DFT results

crystal & symmetry & case & method & remark & result \\
\hline
SiTi & Pnma & Ar_i, lowest-energy site, Ar coordinated by 3 Ti and 1 Si, host Si atoms pushed off their lattice sites, referenced to Ar gas & RPBE on rescaled r2SCAN geometries & not checked against measurements; the small cell strains the interstitial, raising its energy & dissolution energy neglecting zero-point vibrations 10.21 eV; solution energy with zero-point vibrational energy (ZPVE) evaluated at the r2SCAN level 10.26 eV \\
Al2Pt & Fm-3m & Mo_Al & PBEsol on r2SCAN geometries & not checked against measurements & Mo impurity formation energy, referenced to bulk Mo and bulk Al 2.39 eV \\
non-crystalline TiO2 & - & one triplet O2 molecule, deepest energy well in a single cell, centered 1.99 Å from the closest atom of the undisturbed matrix, with a closest O–O contact of 2.39 Å & r2SCAN+rVV10 & not checked against measurements; a learned potential made the glass; the search can miss sites where the gas takes an electron or reacts & E(host + dissolved gas) − E(host) − E(free gas) 0.81 eV; ΔZPE of dissolution 0.06 eV \\
NZr & Fm-3m & Br_i, lowest-energy site, kick-out configuration with Br on the N site, Br coordinated by 4 N and 6 Zr, host N displaced from lattice sites, Br referenced to Br2 gas & r2SCAN meta-GGA & not checked against measurements; the small cell strains the interstitial, raising its energy & dissolution energy neglecting zero-point vibrations 8.88 eV; E_sol (with ZPE) 8.92 eV \\
IrO2 & P42/mnm & interstitial Cr & r2SCAN meta-GGA & not checked against measurements & solution energy of Cr relative to bulk Cr 0.51 eV \\
B2Zr & P6/mmm & C at a vacancy trap on the B sublattice, C coordinated by 3 B, vacancy formation energy included, C from CH4 releasing H2, removed B referenced to elemental B & PBEsol on rescaled r2SCAN geometries & not checked against measurements & dissolution energy neglecting zero-point vibrations 2.95 eV; solution energy with zero-point vibrational energy (ZPVE) evaluated at the r2SCAN level 2.40 eV \\
CZr & Fm-3m & Ir_i & PBEsol on r2SCAN geometries & not checked against measurements; it pushes an atom of C off its site & solution energy of Ir relative to bulk Ir 7.00 eV \\
N2TaTi & I4_1/amd & Mg_Ta, chemically ordered alloy & optB86b-vdW on r2SCAN geometries & not checked against measurements & Mg impurity formation energy, referenced to bulk Mg and bulk Ta -0.56 eV \\
single interstitial Sn atom in a-HfO2 & - & q = 0, ensemble mean over amorphous models, lowest-energy site in each & DD-PBE0 on r2SCAN geometries & not checked against measurements; a learned potential made the glass; the glass settled further in some cells & incorporation energy relative to an isolated Sn atom -0.35 eV \\
Ti2N & P42/mnm & S trapped at a vacancy of N, S next to 6 Ti, including the vacancy's formation, S taken from H2S with release of H2, removed N referred to the pure element & r2SCAN meta-GGA & not checked against measurements & dissolution energy neglecting zero-point vibrations 2.63 eV; E_sol (with ZPE) 2.58 eV \\
N6Ta5 & P6_3/mcm & Mn_Ta, lowest-energy inequivalent site & r2SCAN meta-GGA & not checked against measurements; the ideal crystal is unstable in this method; a structure wasn't relaxed in its final electronic state; the lone guest isn't fully relaxed & Mn impurity formation energy, referenced to bulk Mn and bulk Ta 0.18 eV \\
NiSi2 & Fm-3m & Ag_Si, chemical potentials bounded by the elemental phases or spontaneous vacancy formation, competing compounds not considered & r2SCAN meta-GGA & not checked against measurements & solution energy of Ag under Ni-rich conditions, relative to bulk Ag 0.08 eV; solution energy of Ag under Si-rich conditions, relative to bulk Ag 0.25 eV \\